Calculated properties

r2SCAN shifted to the HSE06 gap run on CeHPo [#187] finished: computed onset energy in excess of the band gap Eg = 0.19 eV, direct absorption onset at α = 10 μm⁻¹ = 2.53 eV, linear absorption coefficient (direct transitions, 589 nm) = 0.00 per μm, photovoltaic efficiency limit of a 0.5 μm film from direct optical transitions = 12.4 %
r2SCAN run on Ti2NbFe [P4/mmm] finished: computed Eg = 0.0 eV
r2SCAN+rVV10 shifted to the HSE06 gap run on C10H10Br2Cu2N2 [P-1] finished: zero-frequency electronic refractive index = 2.02, electronic part of the relative permittivity (εel) = 4.09, real part of the complex refractive index at 589 nm = 2.31, zero-frequency electronic birefringence Δn(0) = 0.432, birefringence (λ = 589 nm) = 0.879, direct absorption onset at α = 1 μm⁻¹ = 2.14 eV
r2SCAN+rVV10 shifted to the HSE06 gap run on SrHfTe₃ [#12] finished: computed onset energy in excess of the band gap Eg = 0.63 eV, direct absorption onset at α = 10 μm⁻¹ = 2.11 eV, linear absorption coefficient (direct transitions, 589 nm) = 9.8 per μm, photovoltaic efficiency limit of a 0.5 μm film from direct optical transitions = 14.7 %
r2SCAN+rVV10 run on hydrogen iodate [#19] finished: 11 component of the elastic stiffness tensor in Voigt notation = 42.2 GPa, 12 component of the elastic stiffness tensor in Voigt notation = 22.8 GPa, 13 component of the elastic stiffness tensor in Voigt notation = 13.3 GPa, 22 component of the elastic stiffness tensor in Voigt notation = 73.7 GPa, 23 component of the elastic stiffness tensor in Voigt notation = 11.8 GPa, 33 component of the elastic stiffness tensor in Voigt notation = 57.1 GPa
r2SCAN+rVV10 run on RbKNaAs [P-3m1] finished: electron effective mass m* = 0.16 m_0
r2SCAN run on Ba2Ag2Al3 [C2/m] finished: reflectance at 450 nm = 38 %, reflectance at 550 nm = 50 %, reflectance at 633 nm = 57 %, reflectance at 650 nm = 58 %
r2SCAN run on Nb₄Mn₂In₅ [#10] finished: volume per atom = 19 A^3/atom
r2SCAN run on Ca₃Rh₂H [#15] finished: volume-specific absorption cross-section σ_abs/V of a small sphere in H₂O (400–700 nm) = 16 μm²/μm³, volume-specific absorption cross-section σ_abs/V of a small sphere in H₂O (700–1350 nm) = 5.6 μm²/μm³
r2SCAN+U run on YAm₃Ti₄O₁₂ [#1] finished: Am-projected spin moment magnitude from a calculation with spin-orbit coupling = 5.67 Bohr magnetons, net μ_spin (SOC) = 6.12 μB per formula unit
r2SCAN run on Ti3RuSe6 [R-3] finished: magnetic moment per atom = 0.1 μ_B/atom
r2SCAN run on YPd₄Ga₈ [#139] finished: interband imaginary permittivity ε″ at 0.5 eV = 79, interband imaginary permittivity ε″ at 0.75 eV = 44, interband imaginary permittivity ε″ at 1 eV = 33, interband imaginary permittivity ε″ at 1.25 eV = 30, interband imaginary permittivity ε″ at 1.5 eV = 29, interband imaginary permittivity ε″ at 2 eV = 26
r2SCAN run on Mg₄In₅Sn [#123] finished: electronic density of states at the Fermi level N(EF) = 0.42 per eV per atom
r2SCAN+U+rVV10 run on Tl₂GaCrCl₆ [#2] finished: separation of the two highest valence bands in the VBM spin channel = 0.53 eV
r2SCAN+rVV10 run on ZnGeSe₂ [#160] finished: mh* (ab plane) = 0.72 m_0, effective mass of holes in the c direction = 0.62 m_0
r2SCAN run on Ba3SrRe2O9 [P63/m] finished: electron effective mass m* = 5.00 m_0